First-principles data

cubic ScRh3C (Pm-3m)
functional: PBEsol
shear modulus (VRH average): 100.6 GPa
Young's modulus E in the Hill approximation: 264.8 GPa
elastic stiffness c11: 400.9 GPa
elastic stiffness c12: 159.8 GPa
elastic stiffness c44: 89.11 GPa
Poisson's ratio (Voigt–Reuss–Hill average): 0.316

monoclinic AsSeI (P21/m)
functional: rVV10
compression modulus: 22 GPa